Computed values

Formula; System; Functional; d(C_ads–Ti_surf), shortest [Å]; Maximum fractional increase in the molecule's Co-C bond length upon adsorption [%]; net Bader charge of the adsorbed molecule [e]
clean TiN(100) surface; bis(cyclopentadienyl)cobalt adsorbed, 1.16 nm² cell; r²SCAN+rVV10; 2.74; 4; -0.26